Compound; System; Theory; Remark; Result
In in place of one Mo atom 1.2 Å below the Si-terminated hexagonal MoSi2(10-11) surface; In relaxes off the site; BEEF-vdW on rescaled rev-vdW-DF2 geometries; the same calculation in rev-vdW-DF2 missed its lab check on pure metals; "E_form(In_Mo) with respect to InH3(g) − 3/2 H2(g) and solid Mo -0.46 eV; ΔE_seg (this site minus the equivalent site at 4.6 Å depth) -3.28 eV"
bixbyite In2O3; Co substitutional on In (Co_In), 6-coordinate In site, mean In–O bond length 2.18 Å, spin-only moments 1 μB (charge +1) and 2 μB (charge 0), charge 0 in a higher-lying local minimum; HISS; "a lower electronic state was found; the host also self-traps holes; such values missed their lab check"; "vertical emission energy for radiative hole capture at charge state 0 0.26 eV; E_abs for hole photoemission to the valence band from q = +1 (vertical) 2.41 eV"